Computed values

Task: estimate the DFT-r2SCAN result for wurtzite-type GaN with calcium substituted on 8.33% and silicon on 8.33% of the cation sites ((0001) film, εxx = εyy = 0%, single SQS cell (Ga40Ca4Si4N48)) (remark: not checked against measurements).
Answer: unit-cell parameter a 3.208 Å and lattice constant c 5.221 Å

Q: What does DFT (LDA) give for polar orthorhombic (Pca21) Hf0.5Zr0.5O2 with Y on 6.25% of the cation sites and Cl on 3.12% of the anion sites (stress-free, one quasi-random Hf15Zr15Y2O62Cl2 cell, single domain, axis 1 the long one and 3 along the polarization as counted from fluorite) (remark: not checked against measurements)?
A: The elastic modulus C11 is 391 GPa, the elastic modulus C22 is 367 GPa, the elastic modulus C33 is 353 GPa, the elastic modulus C23 is 125 GPa, the elastic modulus C13 is 120 GPa and the elastic modulus C12 is 159 GPa.

Q: What does DFT-r2SCAN give for (111) cleavage through a layer of substitutional S on Cu sites in cubic Cu [#225] (S coverage 6.03 atoms nm⁻² or 1 per 3 primitive 1×1 cells, no net cell charge, cleavage through a 2.06 Å interlayer gap, S on the relaxed free surface after separation)?
A: The E_vac − EF (of the face with S) is 5.20 eV.

Q: What does DD-r2SCAN give for Sn on Hf's site next to Ta on Hf's site in monoclinic HfO2 [P21/c] (net spin 1 μB at charge -2 and 2 μB at charge -3) (remark: the pair isn't bound at some charges; the host also self-traps holes; such values missed their lab check)?
A: The vertical transition energy for radiative hole capture, initial charge state -3 is 5.10 eV.

Task: estimate the harmonic transition-state theory on optB88-vdW//rev-vdW-DF2 result for the reaction (CH3)2NNH2* → N(CH3)2* + NH2* on Ru(0001) precovered with 2.9 tmm per nm² (1.02 nm² cell, tmm: trimethylenemethane) (remark: the same calculation in rev-vdW-DF2 missed its lab check on clean surfaces' barriers; may be too fast, as any rise to the separated fragments isn't counted).
Answer: log10 kf(200 °C) in s⁻¹ 7.7, log10 kf(300 °C) in s⁻¹ 8.5 and log10 kf(400 °C) in s⁻¹ 9.1

Task: estimate the rev-vdW-DF2 result for cyclo[C(CH2CO)CHCHCHCH]* + * → cyclo[C(CH2C)CHCHCHCH]* + O* over Ir(100).
Answer: O-C separation at the saddle point for the dissociating bond 2.07 Å, imaginary frequency of the transition state (magnitude, rigid slab) 384 1/cm, transition-state net Bader charge of the adsorbate -0.92 e and ΔZPE‡ (forward) -0.06 eV

Task: estimate the DFT-r2SCAN result for a pair made of aluminum at the silicon position and a carbon interstitial (Al_Si–C_i) in 4H-CSi (4H polytype, charge state +1, Si site: 4 C neighbours at 1.89–1.90 Å, C site: 4 Si neighbours at 1.89 Å) (remark: such values missed their lab check).
Answer: C 1s initial-state CLS (binding-energy scale, perfect-crystal reference) of one atom at a distance of 1.0 Å from the defect centre 2.34 eV, C 1s initial-state CLS (binding-energy scale, perfect-crystal reference) of one atom at a distance of 1.7 Å from the defect centre 2.06 eV, initial-state EB(defective) − EB(pristine) for C 1s, averaged over 2 atoms 2.2 Å from the defect center -0.13 eV, C 1s initial-state CLS (binding-energy scale, perfect-crystal reference) of one atom at a distance of 2.6 Å from the defect centre -0.01 eV, C 1s initial-state CLS (binding-energy scale, perfect-crystal reference) of one atom at a distance of 3.1 Å from the defect centre 0.46 eV and C 1s initial-state CLS (binding-energy scale, perfect-crystal reference) of one atom at a distance of 3.2 Å from the defect centre 0.44 eV

Q: What does RPBE on rescaled r2SCAN geometries give for a free-standing 1.12 nm thick (111) film of OsAl [Pm-3m] (13 atomic layers, both faces Al-terminated, 300 K, current along [10-1]) (remark: not checked against measurements)?
A: The width-normalised ballistic conductance for a chemical potential shift of -0.2 eV is 11.9 G₀/nm, the width-normalised ballistic conductance for a chemical potential shift of -0.1 eV is 12.1 G₀/nm, the width-normalised ballistic conductance for a chemical potential shift of +0.1 eV is 10.2 G₀/nm and the width-normalised ballistic conductance for a chemical potential shift of +0.2 eV is 10.0 G₀/nm.

Q: What does HSE06 ΔSCF on r2SCAN+rVV10 geometries give for a C atom (in a molecule with no bond to the surface; bonded to 3 C) of intact adsorbed benzaldehyde on silylated SiO2 (α-cristobalite, (101) face) with 2.4 –OSi(CH₃)₃ and 2.4 residual OH per nm² (adsorbate coverage of 0.61 per nm²) (remark: its lab check passed, but had no case like this; one of several forms of this termination; at best metastable, as a reacted form is lower)?
A: The C 1s BE (vs. E_vac of the adsorbate-free surface, one-point calibration to experiment) is 290.25 eV.

Q: What does HSE06 (relaxed in HSE06) give for Cl on O's site in amorphous InGaZnO4 of low density (4.75 g/cm³) (mean over sites) (remark: a learned potential made the glass; not checked against measurements; the sites that gave a value needn't be typical)?
A: The Fermi level, counted upwards from the conduction band minimum, at which the ion takes two electrons and parts into a neutral O vacancy and a distant ion (charge +1) is -0.10 eV.

Task: estimate the r2SCAN+rVV10 result for an O vacancy near the interface of amorphous Al2O3 on one-layer WSe2 (d = 4.3 Å from interface 2 into a-Al2O3, local coordination 3 × Al) (remark: one site in one model; one charge is only metastable; includes a wider rearrangement of the stack; the defect moves or rebonds away from this site; not converged with the cell's size; a lower structure may be missing; the same calculation in HSE06 missed its lab check).
Answer: +2/+1 transition energy above the valence-band top of single-layer WSe2 2.63 eV

Q: What does B3LYP-D4/C-PCM give for the fourth transition state in the aqueous cleavage of the Si-N bond of SiF3-NHCH3 (a cluster model of SiCN) by OH⁻ (3 further explicit waters, etchant at 1 mol/L, associative path; at this point: Si-N breaks)?
A: The Si–N(leaving group) distance is 3.167 Å and the imag. freq. (abs. value) is 46 1/cm.

Q: What does RPBE give for an unsaturated bond on a Ga atom bonded to three N atoms, close to the interface of SiO2 on the polar faces of Al0.25Ga0.75N (0.6 Å into the Al0.25Ga0.75N from interface 1, the metal face, (0001), of Al0.25Ga0.75N against SiO2, total charge 0, reaction: among the atoms of Ga• + HCl, a step that breaks Ga-Cl, Ga-H, Ga-O and Cl-H and forms Al-Cl and O-H) (remark: one path at one site in one model; may include a change elsewhere in the stack; not checked against measurements)?
A: The formation energy of the initial state from the neutral dangling bond and gas-phase HCl is 0.76 eV and the final-state energy relative to the isolated neutral dangling bond and gas-phase HCl is -0.32 eV.

Task: estimate the DFT-r2SCAN result for an O atom (bonded to 2 In and 2 Ga; 3.27 Å from the defect) at an O vacancy holding one H (charge +1; as H on metal; the missing O was bonded to 1 In, 1 Ga and 1 Zn; nearest metals Ga at 1.7 Å, In at 2.0 Å, Zn at 3.2 Å, Ga at 3.2 Å and In at 3.7 Å) in amorphous In-Ga-Zn-O (In:Ga:Zn = 3:2:1) (remark: such values missed their lab check; a learned potential made the glass; includes a lasting rearrangement of the glass; the sign means little, as η is near 1).
Answer: NQCC C_Q for ¹⁷O -3.55 MHz and electric-field-gradient (EFG) asymmetry η 0.98

Task: estimate the DFT-HSE06 result for orthorhombic Ag2Ca [#74] (remark: not checked against measurements).
Answer: Sharvin conductance per unit area through the (111) plane 0.546 ×10¹⁵ S/m² and ballistic conductance per area, mean over all planes 0.509 ×10¹⁵ S/m²

Q: What does rev-vdW-DF2 give for the reaction Rh(acac)(cod)* + O* → Rh(cyclo[CH2CH2CHCHCH2CHCHCH])(acac)* + OH* on Rh(211) (acac: acetylacetonate, cod: 1,5-cyclooctadiene) (remark: the barrier may be far too high, as the path may not begin at the reactant's lowest pose)?
A: The C-H separation at the saddle point for the dissociating bond is 1.37 Å, the imaginary frequency of the transition state (magnitude, rigid slab) is 1258 1/cm, the transition-state net Bader charge of the adsorbate is -0.99 e and the ΔZPE‡ (forward) is -0.14 eV.